Simulation summary

Crystal  Symmetry  Functional  Remark  Result
MnTiS$_{3}$  R$\bar{3}$, no. 148  r2SCAN  -  net magnetic moment μ 0.00 Bohr magnetons per atom
RhSbS$_{4}$  C2/m, no. 12  HSE06  -  calculated band gap E$_{g}$ 1.70 eV
SrRhSn2  Cmcm  r2SCAN  -  CIELAB lightness L* 69; a* 1; CIE b* -1; CIELAB chroma C* 1
ScCo$_{2}$Zn$_{4}$  I4/mmm, no. 139  r2SCAN  -  V$_{zz}$ at the Sc nucleus 1.18 ×10²¹ V/m²; Sc quadrupolar asymmetry parameter η$_{Q}$ 0.06; magnitude of the Sc quadrupole coupling constant 6.30 MHz; frequency of the uppermost Sc NQR line 1.35 MHz; V$_{zz}$ at the Zn nucleus -4.57 ×10²¹ V/m²; Zn quadrupolar asymmetry parameter η$_{Q}$ 0.17
ScAlWO$_{6}$  P$\bar{3}$1c, no. 163  r²SCAN shifted to the HSE06 gap  -  refractive index n (λ → ∞) 2.15; optical dielectric constant 4.62; n(589 nm) 2.22; long-wavelength birefringence 0.059; Δn at 589 nm 0.057; constringence 23
Rb3Nd2TmTe6  C2/m  HSE06  4f levels left out  calculated minimum vertical gap between the valence and conduction bands 2.51 eV
FrLaHgSe$_{3}$  Cmcm, no. 63  r²SCAN+rVV10  -  minimum Hg–Se interatomic distance 2.61 Å; minimum La–Se interatomic distance 3.01 Å; minimum Fr–Se interatomic distance 3.67 Å
Li(H2SeO3)(HSeO3)  Pc  r2SCAN  -  electron m* at 4° relative to [10$\bar{1}$] 1.9 m_e; m$_{e}$* at 20° from the (100) plane normal 3.4 m_e; electron effective mass along b 3.6 m_e